DFT results

| crystal | symmetry | system | method | remark | result |
|---|---|---|---|---|---|
| MnFeB$_2$ | Amm2 | neutral Mn-on-Fe antisite (MnFe), 24-atom host supercell, chemical potentials taken from the elemental phases | PET-OMat-S (machine-learned potential) | - | defect formation energy -0.33 eV |
| Zn5SeTe4 | I-4m2 | (100) surface, 4.2 Å film | DFT-LDA | - | calculated band gap 2.17 eV |
| Hf2TiPd4As4 | P1 | Sc substituting for Hf (15-fold site), 1 in 6 | HSE06 hybrid DFT | doubtful: it includes the strain energy of another functional's geometry | substitution energy -0.46 eV |
| MgLa$_2$Cu$_2$ | P4/mbm | - | r2SCAN meta-GGA | - | density of states within about 0.2 eV of the Fermi level 0.845 states/eV per atom |
| (010)-oriented Sc$_3$AsTe$_2$ surface | C2/c | 6.0 Å thick | r2SCAN meta-GGA | - | mean distance to the nearest neighbour 2.767 Å; distance between the film's outermost nuclei 4.478 Å; shortest distance between two atoms 2.665 Å |
| (100)-oriented In$_2$GaAlTe$_4$ surface | I$\bar{4}$2m | 4.1 Å thick | DFT (PBEsol) | - | electron affinity 4.37 eV |
| Sn4GeS4Se6 | P3m1 | neutral S vacancy (site 1 of 4), 45-atom cell, from the pure elements | rVV10 | doubtful: the cell, or its vacuum, may be too small for this result | defect formation energy -0.55 eV |
| AgAlSiSe$_4$ | I$\bar{4}$ | - | r2SCAN meta-GGA | - | lattice constant a 5.821 Å; lattice constant c 10.23 Å |